Simulation summary

| Compound | Symmetry | measured | Method | Remark | Formation energy [eV/atom] |
|---|---|---|---|---|---|
| Sc$_4$S | R-3m, rhombohedral | - | DFT (r2SCAN) | - | -0.8 |
| MgTa$_4$Rh$_5$ | P4/mmm, tetragonal | - | hybrid DFT (HSE06) | doubtful: it includes the strain energy of another functional's geometry | -0.6 |
| GeP | R-3m, rhombohedral | GeP (C2/m): formation enthalpy -21 kJ/mol (298.15 K) | MS1 | doubtful: it includes the strain energy of another functional's geometry | 0.0 |
| WNb$_6$ | C2/m, monoclinic | - | PET-MAD-S 1.6 (machine-learned potential) | - | 0.0 |